monoclinic Mo2Cr3C2 (C2/m, No. 12) by GGA-PBEsol → elastic Debye temperature 659.5 K
tetragonal Pt2CuAl (I4/mmm, No. 139) by GGA-PBEsol → elastic Debye temperature 330.7 K
cubic Al4As3P (Pm-3m, No. 221) by GGA-PBEsol → elastic Debye temperature 351.1 K
tetragonal VWFe2 (P4/mmm, No. 123) by GGA-PBEsol → elastic Debye temperature 473.1 K
Cd2GaNO2 (Cmc21) by SevenNet-l3i5 (machine-learned potential) → elastic Debye temperature 321.6 K
tetragonal Ru2AlSi (P4/mmm, No. 123) by GGA-PBEsol → elastic Debye temperature 556.3 K
tetragonal AlGaPAs (I-4m2, No. 119) by GGA-PBEsol → elastic Debye temperature 282.1 K
rhombohedral Pb8Bi4I3Br (R-3m, No. 166) by PET-MAD-S 1.6 (machine-learned potential) → elastic Debye temperature 123.5 K
triclinic Zr4Os (P-1, No. 2) by r²SCAN → elastic Debye temperature 295.4 K
orthorhombic Rb2SSe2 (Cmc2_1, No. 36) by r²SCAN → elastic Debye temperature 149.6 K
monoclinic Fe5Co3NiPd (Cm, No. 8) by EAM (force field) → elastic Debye temperature 389.2 K
orthorhombic Ba3Ga2Ge2 (Immm, No. 71) by GGA-PBEsol → elastic Debye temperature 215.1 K
Sr2Bi3 (Immm) by GGA-PBEsol → elastic Debye temperature 155.6 K
orthorhombic CsRbAu2O2 (Immm, No. 71) by r²SCAN → elastic Debye temperature 143.1 K
tetragonal CaMgAu2 (P4/mmm, No. 123) by GGA-PBEsol → elastic Debye temperature 216.4 K
La8AgGa2 (C2/m) by GGA-PBEsol → elastic Debye temperature 133.1 K
monoclinic Mg2YGa4 (C2/c, No. 15) by GGA-PBEsol → elastic Debye temperature 292.1 K
InAl3AsSb3 (Cm) by PET-OMAD-S (machine-learned potential) → elastic Debye temperature 257.6 K
rhombohedral KRbPt2F12 (R-3m, No. 166) by PET-MAD-S 1.6 (machine-learned potential) → elastic Debye temperature 182.9 K
orthorhombic Ti3Ni4Ge4 (Immm, No. 71) by MACE-MPA-0 (machine-learned potential) → elastic Debye temperature 439.9 K
tetragonal MoCo2Cu (I4/mmm, No. 139) by GGA-PBEsol (remark: doubtful: it relaxed to a cell whose proportions differ from the given one's by over 8%) → elastic Debye temperature 490.7 K
monoclinic Sc2Cu6Ge (C2/m, No. 12) by SevenNet-0 (machine-learned potential) (remark: doubtful: it relaxed to a cell whose proportions differ from the given one's by over 8%) → elastic Debye temperature 259.2 K
rhombohedral Ba2InGa3O8 (R-3m, No. 166) by GGA-PBEsol → elastic Debye temperature 268.9 K
Ti4CdCu (Pmmn) by PET-OMat-S (machine-learned potential) → elastic Debye temperature 357.4 K